Computed values

Crystal  Symmetry  Method  Remark  Energy of mixing from Sr2PAt and Ca2PAt in the R-3m structure [meV/atom]
Sr4Ca2P3At3  C2/m  HSE  doubtful: it includes the strain energy of another functional's geometry  4.737
At3Ca4P3Sr2  C2/m  r2SCAN+D3(BJ)  doubtful: it includes the strain energy of another functional's geometry  7.502